compound & space group & expt. & method & highest polar LO phonon frequency [cm-1] \\
\hline
alpha-quartz BeF$_{2}$ & P3$_{1}$21 & - & DFT (r2SCAN) & 995 \\
Ag2MgSnTe4 & I-42m & - & r²SCAN and r²SCAN+rVV10 & 260 \\
CaZn2Si2O7·H2O & Aea2 & - & DFT (r2SCAN) & 3498 \\
Cs$_{2}$Hg$_{3}$S$_{4}$ & Ibam & - & r²SCAN and r²SCAN+rVV10 & 360 \\
delta-LiAlO$_{2}$ & - & - & DFT (r2SCAN) & 860 \\
SrCr$_{2}$F$_{6}$ & C2/m & - & r²SCAN+U and HSE06 & 565 \\
Cd5(BO3)3F & Cm & - & DFT (r2SCAN) & 1350 \\
chalcopyrite AgGaS$_{2}$ & - & - & DFT (r2SCAN) & 389 \\
Ag$_{2}$Cu$_{2}$TiS$_{4}$ & I$\bar{4}$2m & - & DFT (r2SCAN) & 445 \\
MgCo$_{2}$F$_{6}$ & R3 & - & r²SCAN+U and PBEsol+U & 552 \\
LaC$_{6}$N$_{9}$ & Cmcm & - & DFT (r2SCAN) & 2340 \\
rocksalt PbSe & Fm$\bar{3}$m & zone-centre LO phonon 135 cm⁻¹ (Raman scattering) & r²SCAN and r²SCAN+rVV10 & 148 \\
C12H8MnN4S2 & C2/c & - & r²SCAN+rVV10 and HSE06 & 3222 \\
Fe(AsF$_{3}$)$_{2}$(AsF$_{6}$)$_{2}$ & P2$_{1}$/c & - & r²SCAN+U+rVV10 and HSE06 & 777 \\
MnFe(BO3)2 & P-1 & - & r²SCAN+U and HSE06 & 1409 \\
LaAgOS & P4/nmm & - & DFT (r2SCAN) & 539 \\
CaSc$_{2}$O$_{4}$ & Fd$\bar{3}$m & - & DFT (r2SCAN) & 672 \\
CdTe & P6422 & CdTe (zincblende, F-43m): zone-centre LO phonon 21 meV (approximate) & r²SCAN and r²SCAN+rVV10 & 168 \\
ordered PbZr$_{0.5}$Ti$_{0.5}$O$_{3}$ & P4mm & - & DFT (r2SCAN) & 809 \\
NiV2O6 & C2/c & - & r²SCAN+U and HSE06 & 1044 \\
CsGd$_{2}$Ag$_{3}$Se$_{5}$ & Cmcm & - & r²SCAN+rVV10 and PBEsol & 189 \\
RbGaS$_{2}$ & C2/c & - & r²SCAN and r²SCAN+rVV10 & 398 \\
beta-InSe & - & - & r²SCAN and r²SCAN+rVV10 & 212 \\
Na2ZnO2 & P21/c & - & DFT (r2SCAN) & 595 \\